{"compound": "single-atom H adsorbate on the Co(0001) facet", "method": "rev-vdW-DF2", "remark": "this method missed its lab check", "E_form (ref. H₂(g)) [eV]": -0.55}